First-principles data

Task: estimate the r2SCAN meta-GGA result for Zr replacing Sr in tetragonal perovskite SrRuO3 (No. 140) (1 in 8).
Answer: electronic density of states near the Fermi level (within about 0.4 eV) 0.350 states/eV per atom, electron spin polarization in an energy window around E_F -91.06 %, total spin magnetic moment of the cell 14 Bohr magnetons and maximum site-projected spin moment 1.102 Bohr magnetons

Q: What does GGA-PBEsol give for N substituting for O (site 1 of 3) in LiBa5Nb4O15 (R-3m) (1 in 15)?
A: The electronic density of states near the Fermi level (within about 0.4 eV) is 0.000 states/eV per atom.

Q: What does MS-B86bl give for a neutral W monovacancy in Ir9 Ni1 W2 (No. 123) (48-atom cell)?
A: The electronic density of states near the Fermi level (within about 0.4 eV) is 0.845 states/eV per atom.

Q: What does r2SCAN meta-GGA give for Sn replacing Sb (site 1 of 3) in ordered AlAs0.5Sb0.5 (No. 8) (1 in 8)?
A: The electronic density of states near the Fermi level (within about 0.4 eV) is 0.295 states/eV per atom.

Q: What does r2SCAN-L give for Cu2 Mg1 Si2 Sr1 (No. 164)?
A: The electronic density of states near the Fermi level (within about 0.4 eV) is 0.408 states/eV per atom.

Q: What does GGA-PBEsol give for Nb2Mo2O9N (Imma) (far pair)?
A: The electronic density of states near the Fermi level (within about 0.4 eV) is 0.186 states/eV per atom and the pair binding energy (negative = bound) is -0.136 eV.

Q: What does r2SCAN meta-GGA give for Li replacing Ag in Ag1 Cu2 Ga1 Sc4 (No. 166) (1 in 4)?
A: The electronic density of states near the Fermi level (within about 0.4 eV) is 0.747 states/eV per atom.

Task: estimate the rev-vdW-DF2 result for Bi2 Rh3 S2 (No. 166).
Answer: electronic density of states near the Fermi level (within about 0.4 eV) 0.521 states/eV per atom

Task: estimate the GGA-PBEsol result for Sn substituting for Bi (12-fold site) in Ba2GaBi5 (I4mm) (1 in 20) (remark: doubtful).
Answer: electronic density of states near the Fermi level (within about 0.4 eV) 0.476 states/eV per atom

Q: What does r2SCAN meta-GGA give for a neutral Cu monovacancy in Al3 Cu1 La2 (No. 194) (36-atom cell)?
A: The electronic density of states near the Fermi level (within about 0.4 eV) is 0.533 states/eV per atom.

Task: estimate the mBEEF result for a neutral Hf monovacancy in ordered Hf0.75Zr0.25C (No. 221) (32-atom cell) (remark: doubtful: the cell's symmetry or starting geometry may have kept it from a lower structure).
Answer: electronic density of states near the Fermi level (within about 0.4 eV) 0.236 states/eV per atom

Task: estimate the GGA-PBEsol result for Ta replacing Zr (7-fold site) in Ge4 Zr5 (No. 193) (1 in 20).
Answer: electronic density of states near the Fermi level (within about 0.4 eV) 0.469 states/eV per atom